## ZrNi [P-6m2], at 7.5 GPa
PET-MAD-S 1.6 (machine-learned potential) results
enthalpy difference with respect to the P4/nmm structure: 216.5 meV/atom